First-principles data

monoclinic TaWGe2Si2 in C2/m by r2SCAN+D3(BJ)+SOC => formation enthalpy -0.2 eV per atom
Ta2HfB6 in P6/mmm by PBEsol => electron-phonon resistivity at 300 K 7 μΩ-cm
half-Heusler YPdSb in F-43m, -1.2% biaxial strain in the (001) plane by PBEsol => mean atomic volume 23 Å3/atom
orthorhombic PdAg in Pmmn by mBEEF => average DOS within approximately ±0.2 eV of the Fermi level 0.541 states/eV per atom, average band velocity magnitude at EF 4.542 10⁵ m/s